Simulation summary

InAl3As2Sb2 in #35, Cd incorporated on the Al sublattice (Cd(Al)) (site 1 of 2), 1-in-12 replacement
functional: TASK
calculated max. energy gap near EF: 1.379 eV
calculated energy separation between the highest filled and lowest empty states: 0.000 eV

Ir2BiO6 in #162, (11-20) face, 5.3-Å-thick slab
functional: PBEsol
remark: not the ground state
calculated band gap: 0.0 eV